Task: estimate the DFT (r2SCAN) result for a (100) film of NbMo<sub>2</sub>Al<sub>8</sub> (thickness ≈ 14 Å, indices referred to the ordered cell, Co substituted for the outermost Al) (remark: doubtful: the cell isn't fully relaxed).
Answer: electron work function 4.4 eV

Task: estimate the BEEF-vdW result for MnCoSi2 in C2/m.
Answer: mean density of states in a window of roughly ±0.4 eV centred on E<sub>F</sub> 0.398 states/eV per atom

Q: What does DFT (PBEsol) give for Ag4Al3GaTe8 in P1?
A: The volume per atom is 29 Å³ per atom.

Task: estimate the GAM result for the (100) facet of ordered BaS<sub>0.2</sub>Se<sub>0.8</sub> in Immm (slab thickness = 9.2 Å).
Answer: electron affinity χ 1.9 eV

Q: What does DFT (r2SCAN) give for NaRhSe<sub>2</sub> in R-3m?
A: The lattice parameter along the a axis is 3.779 Å, the c-axis length is 19.69 Å, the theoretical density is 5.808 g/cc, the mean nearest-neighbour distance is 2.634 Å and the minimum nearest-neighbour distance is 2.521 Å.

Task: estimate the hybrid DFT (HSE06) result for YRh2As2 in P4/nmm (remark: doubtful: it includes the strain energy of another functional's geometry).
Answer: heat of formation -1.1 eV per atom

Q: What does DFT (r2SCAN) give for the (010) facet of Sc<sub>6</sub>Sb<sub>5</sub>Te in C2/m (slab thickness = 18.5 Å)?
A: The surface energy per unit area is 1.2 J m-2.

Q: What does hybrid DFT (HSE06) give for Sn incorporated on the Ge sublattice in Y<sub>4</sub>Ge<sub>2</sub>N in I4/mmm (1 of 10 replaced) (remark: doubtful: it includes the strain energy of another functional's geometry)?
A: The substitution energy E<sub>sub</sub> is 0.1 eV.

Q: What does PET-OMat-S (machine-learned potential) give for Ti<sub>2</sub>Ir<sub>3</sub>Sn<sub>2</sub> in R3m (remark: without LO-TO splitting)?
A: The highest optical phonon frequency at Γ is 247 cm-1.

Q: What does DFT (PBEsol) give for Bi incorporated on the Sn sublattice (site 2 of 2) in CdSn<sub>3</sub>Se<sub>4</sub> in P4/mmm (1 of 12 replaced)?
A: The substitution energy E<sub>sub</sub> is 0.4 eV.

Task: estimate the MACE-MPA-0 (machine-learned potential) result for a neutral Ni-on-Co antisite in LaCoNi in P-6m2 (24-atom cell, from the pure elements).
Answer: E<sub>f</sub> -0.5 eV

Q: What does hybrid DFT (HSE06) give for the (110) facet of Fe<sub>5</sub>AlSi<sub>4</sub> in P4/mmm (slab thickness = 7.8 Å)?
A: The electron work function is 4.8 eV.

Q: What does r2SCAN+SOC give for Ru3PtZn in C2/c (remark: doubtful: it includes the strain energy of another functional's geometry)?
A: The heat of formation is 0.0 eV per atom.

Q: What does PET-OMat-S (machine-learned potential) give for a neutral Nb-on-Pt antisite in NbMo<sub>4</sub>Pt<sub>2</sub>Cu in P-4m2 (32-atom supercell, referenced to the pure elements)?
A: The E<sub>f</sub> is 1.2 eV.

Task: estimate the r2SCAN+D4 result for the (11-20) surface of Ga2AlBAs4 in R3m (7.7 Å film).
Answer: computed E<sub>gap</sub> 1.2 eV

Task: estimate the vdW-DF-cx result for the (010) facet of Cu<sub>2</sub>SiS<sub>2</sub>Se in Imm2 (slab thickness = 5.5 Å).
Answer: electron affinity χ 4.1 eV

Task: estimate the r2SCAN+D3(BJ) result for C substituting for N (site 2 of 2) in Hf2Ti3N4 in P-3m1 (1 in 16).
Answer: mean density of states in a window of roughly ±0.4 eV centred on E<sub>F</sub> 0.425 states/eV per atom

Task: estimate the DFT (r2SCAN) result for Ag incorporated on the Fe sublattice in Ti<sub>2</sub>MnFePt<sub>2</sub>Al<sub>2</sub> in P-4m2 (1 of 4 replaced) (remark: doubtful: the run may have ended in a false, metastable or unconverged electronic or spin state).
Answer: substitution energy E<sub>sub</sub> 1.4 eV

Q: What does DFT (r2SCAN) give for C substituting for Ga in zinc-blende GaSb in F-43m (1 in 16)?
A: The lattice parameter along the a axis is 6.080 Å, the average bond length at the dopant site (4 nearest neighbors) is 2.330 Å and the lattice volume change on a per-atom basis is -2.525 %.

Task: estimate the DFT (PBEsol) result for a neutral vacant Sc site in BaScAsO<sub>5</sub> in C2/c (32-atom supercell, referenced to the pure elements).
Answer: E<sub>f</sub> 12.5 eV

Q: What does DFT (PBEsol) give for CsTl<sub>3</sub>Cd<sub>2</sub>Ti<sub>2</sub>O<sub>8</sub> in P-4?
A: The heat of formation is -1.8 eV per atom.

Task: estimate the PBE0 result for BaSrSnO4 in Cmc21.
Answer: computed E<sub>gap</sub> 5.1 eV

Q: What does DFT (r2SCAN) give for the (100) facet of Ru<sub>3</sub>PtNi<sub>2</sub> in Pmma (slab thickness = 5.6 Å)?
A: The surface energy per unit area is 2.6 J m-2.

Q: What does DFT (r2SCAN) give for Mg3Ga2Al in Ibam?
A: The heat of formation is -0.1 eV per atom.

Q: What does vdW-DF3-opt1 give for ordered HfNbSe<sub>1.5</sub>S<sub>0.5</sub>Te<sub>2</sub> in P1?
A: The computed E<sub>gap</sub> is 0.0 eV.

Q: What does PBEsol+DMFT give for Mn<sub>2</sub>FeTaO<sub>6</sub> in R3?
A: The largest long-lived d-shell local moment in the paramagnetic state is 4.821 μ_B and the largest instantaneous d-electron local moment is 4.840 μ_B.

Task: estimate the DFT (PBEsol) result for O incorporated on the C sublattice (next to 1 Hf and 5 Ti) in Hf<sub>2</sub>Ti<sub>3</sub>C<sub>4</sub> in C2/m (1 of 12 replaced).
Answer: substitution energy E<sub>sub</sub> -4.0 eV

Q: What does DFT (PBEsol) give for the (10-10) facet of KCrS<sub>2</sub> in P-3m1 (slab thickness = 6.2 Å)?
A: The electron work function is 3.9 eV.

Task: estimate the r2SCAN+SOC result for the (110) surface of AuCu2 in I4/mmm (8.6 Å film).
Answer: electron work function 4.9 eV

Task: estimate the hybrid DFT (HSE06) result for BaRhIrSn2 in P4/nmm.
Answer: computed E<sub>gap</sub> 0.0 eV

Task: estimate the DFT (r2SCAN) result for a (10-10) film of CaAg2In (about 8 Å thick (on the ordered crystal's own axes), with Cu for the outermost Ag).
Answer: electron work function 3.2 eV

Task: estimate the DFT (PBEsol) result for NbVMn2 in P4/mmm.
Answer: B<sub>0</sub> 247 GPa